{"compound": "AgCd2InS4", "space_group": "#121", "system": "P = 6 GPa", "method": "PBE0", "volume per atom [Å³ per atom]": 23.1}
{"compound": "Sr2ZrO3F2", "space_group": "#129", "system": "lattice fixed to that of Sr2TiO3F2", "method": "HLE17", "calculated smallest valence-to-conduction band gap at the same k-point [eV]": 5.059}